| Compound | System | Method | Remark | Average interatomic distance in the bonds that stretch [Å] | Axial component of the bond's Cartesian interatomic force constant [eV/Å²] | Assigned motion's contribution to the vibrational band [%] |
|---|---|---|---|---|---|---|
| α-cristobalite SiO2(101) slab bearing 4.9 single silanols (≡Si-OH) per square nanometer of surface | band of the Si-O stretch of O bonded to B and Si (mixed with the bend of OH bonded to Si; bend of OH bonded to B; the higher in wavenumber of 2 such; one mode per cell) at the reacting site after the step B-O-H* + Hf(NMe2)4 → B-O-Hf(NMe2)3* + HNMe2 (earlier: BCl3 binds at O-H and loses Cl as HCl, then H2O replaces the grafted group's Cl with OH, releasing HCl (twice)), 1.6 nm² surface cell | r2SCAN+rVV10 | the product may have lower forms | 1.616 | 26.3 | 27 |